First-principles data

We ran PBE on a neutral In vacancy in ScInAlN3 [P3m1] (24-atom cell) and found that its total magnetization of the cell is 1.098 μB and its maximum site-projected spin moment is 0.099 μB.
We ran r²SCAN+rVV10 on the (010) surface of PtNiGe2 [Pmc21] (12.1 Å film) and found that its electronic DOS in a window of about ±0.2 eV centered on the Fermi energy is 0.536 states/eV per atom.
We ran LDA on the Fe$_2$Ni$_3$(100) surface [No. 12] (3.5 Å film) and found that its average distance from each atom to its closest neighbor is 2.365 Å, its height difference between the highest and lowest nuclei in the film is 2.223 Å and its shortest interatomic distance is 2.349 Å.
We ran PBEsol on the (110) surface of RuO2 [Pa-3] (5.1 Å film) and found that its electronic DOS in a window of about ±0.2 eV centered on the Fermi energy is 0.620 states/eV per atom.
We ran PW91 on a (010) slab of Cd3SSeTe [No. 44] (4.4 Å thick film) and found that its electron affinity is 3.8 eV.
We ran rigid-ion Morse (force field) on the rutile SnO$_2$(001) surface [No. 136] (9.7 Å film) and found that its surface energy is 2.5 J/m2.
We ran PBEsol+D3(BJ) on a sheet of CdI2-type MgBr2 [P-3m1] (1 layer) and found that its electron affinity is 1.9 eV.
When the point defect $\mathrm{In_{Ti}}$ in ScTi$_3$N$_4$ [No. 221] (1 in 12) is calculated with revPBE (remark: doubtful: it includes the strain energy of another functional's geometry), the substitutional energy is 5.5 eV.